formula & symmetry & system & method & remark & surface energy [J/m2] \\
\hline
UCs2O4(100) surface & I4/mmm, no. 139 & 8.7 Å film & HSEsol & doubtful: it includes the strain energy of another functional's geometry & 0.50 \\
AuAgRb2H6(100) surface & I4/mmm, no. 139 & 11.7 Å film & r²SCAN & - & 0.19 \\
CsNaPo & P4/nmm & (100) surface, 13.4 Å film & DFT-LDA & - & 0.37 \\
Rb2LiCrI6 & P-3m1 & (10-10) surface, 6.8 Å film & GGA-PBEsol & - & 0.07 \\